{"formula": "Bi2CuO4", "sg": "I4cm", "measured": "Bi2CuO4 (P4/ncc): ordered moment = 0.63 μB (for Cu, very low temperature)", "xc": "r2SCAN+U", "maximum spin moment within an atomic sphere [Bohr magnetons]": 0.64, "mean spin-splitting energy over the uppermost 1 eV of the occupied bands [eV]": 0.004, "mean spin-splitting energy over the first 1 eV of the unoccupied bands [eV]": 0.002, "total energy of the lowest non-AM ordering minus that of the lowest AM ordering [meV per magnetic atom]": 2.2}
{"formula": "orthorhombic ZrCrSi", "sg": "Pnma", "xc": "r²SCAN", "maximum spin moment within an atomic sphere [Bohr magnetons]": 2.72, "total energy of the lowest non-AM ordering minus that of the lowest AM ordering [meV per magnetic atom]": -309}
{"formula": "orthorhombic CsGd2CuS4", "sg": "Cmcm", "xc": "r2SCAN+rVV10", "maximum spin moment within an atomic sphere [Bohr magnetons]": 6.95, "total energy of the lowest non-AM ordering minus that of the lowest AM ordering [meV per magnetic atom]": -3.6}
{"formula": "SrCuZn(PO4)2", "sg": "P-1", "xc": "r2SCAN+U", "maximum spin moment within an atomic sphere [Bohr magnetons]": 0.74}
{"formula": "FeTaTe4", "sg": "C2/m", "xc": "r2SCAN+rVV10", "maximum spin moment within an atomic sphere [Bohr magnetons]": 1.83}
{"formula": "monoclinic Sr8Fe2Ru2O13", "sg": "C2/m", "xc": "r2SCAN+U", "maximum spin moment within an atomic sphere [Bohr magnetons]": 3.69}
{"formula": "orthorhombic TiFeGe", "sg": "Amm2", "xc": "r²SCAN", "maximum spin moment within an atomic sphere [Bohr magnetons]": 2.29}
{"formula": "Mn2CrF6", "sg": "P42/mnm", "xc": "r2SCAN+U", "maximum spin moment within an atomic sphere [Bohr magnetons]": 4.22, "mean spin-splitting energy over the uppermost 1 eV of the occupied bands [eV]": 0.006, "mean spin-splitting energy over the first 1 eV of the unoccupied bands [eV]": 0.053, "total energy of the lowest non-AM ordering minus that of the lowest AM ordering [meV per magnetic atom]": 1.3}